Calculated properties

* Ca$_3$Ga$_2$O$_6$ (I4/mmm): MACE-MPA-0 (machine-learned potential) (remark: without LO-TO splitting) top zone-centre optical mode 666 cm⁻¹
* Sc4RhNi2Ga (R-3m): MACE-MPA-0 (machine-learned potential) (remark: without LO-TO splitting) top zone-centre optical mode 221 cm⁻¹
* AsNi$_2$GaO$_6$ (R3): MACE-MPA-0 (machine-learned potential) (remark: without LO-TO splitting) top zone-centre optical mode 679 cm⁻¹
* hexagonal VB$_2$, -0.8% biaxial strain in the (0001) plane: DFT-PBEsol (remark: without LO-TO splitting) top zone-centre optical mode 975 cm⁻¹
* In$_4$GaN$_2$As$_3$ (Cm): PET-OMAD-S (machine-learned potential) (remark: without LO-TO splitting) top zone-centre optical mode 527 cm⁻¹
* C$_4$Cl$_4$S$_3$ (P$\bar{1}$): rVV10 (remark: without LO-TO splitting) top zone-centre optical mode 1376 cm⁻¹
* Sr$_2$UNiO$_6$ (Fm$\bar{3}$m): CHGNet 0.3.0 (machine-learned potential) (remark: without LO-TO splitting) top zone-centre optical mode 748 cm⁻¹
* Zn$_3$GeS$_2$Se$_2$ (Cmmm): PET-OMat-S (machine-learned potential) (remark: without LO-TO splitting) top zone-centre optical mode 218 cm⁻¹
* MgCdRh8Zn4Si2 (I4/mmm): DFT-PBEsol (remark: without LO-TO splitting) top zone-centre optical mode 326 cm⁻¹
* KMgAsO$_4$ (I$\bar{4}$): DFT-r2SCAN (remark: without LO-TO splitting) top zone-centre optical mode 899 cm⁻¹
* Hf2FeNi9 (P4/mmm): DFT-PBEsol (remark: without LO-TO splitting) top zone-centre optical mode 277 cm⁻¹
* Ag$_3$RhCo$_6$ (P3m1): MACE-MPA-0 (machine-learned potential) (remark: without LO-TO splitting) top zone-centre optical mode 235 cm⁻¹
* Ga2O3 (Pbca): DFT-PBEsol (remark: without LO-TO splitting) top zone-centre optical mode 690 cm⁻¹ [experiment: Ga2O3 (β, C2/m): highest zone-centre phonon = 763 cm⁻¹ (298 K, Ag(10), highest Raman-active mode)]
* HfZr (P-6m2), +3% biaxial strain in the (0001) plane: SevenNet-l3i5 (machine-learned potential) (remark: without LO-TO splitting) top zone-centre optical mode 125 cm⁻¹
* Sc$_2$MnAlO$_6$ (R3): SevenNet-l3i5 (machine-learned potential) (remark: without LO-TO splitting) top zone-centre optical mode 626 cm⁻¹
* TaRh (P4/nmm): DFT-PBEsol (remark: without LO-TO splitting) top zone-centre optical mode 200 cm⁻¹